At the r2SCAN+rVV10 level, C4H5FO2 [P2_1/c, no. 14] shows a field gradient Vzz (F) of 23.8 ×10²¹ V/m² and a field gradient's asymmetry (F) of 0.36. At the r2SCAN+rVV10 level, RbLiNbBr6 [P-31c, no. 163] shows a volume of 33.4 Å³/atom. According to r2SCAN meta-GGA, Ti2Mo [I4/mmm, no. 139] has a colour CIELAB (L*) of 80, a colour CIELAB (a*) of 1, a colour CIELAB (b*) of 2 and a colour CIELAB (C*) of 2. At the r2SCAN+rVV10 level, La6BiP2Se3 [C2/m] shows a band centre from the Fermi level (filled shells, Bi 6p) of -2.20 eV, an electrons per atom (filled shells, P 3p) of 3.8, a band centre from the Fermi level (filled shells, P 3p) of -2.66 eV, an electrons per atom (filled shells, Se 4p) of 4.5 and a band centre from the Fermi level (filled shells, Se 4p) of -4.16 eV.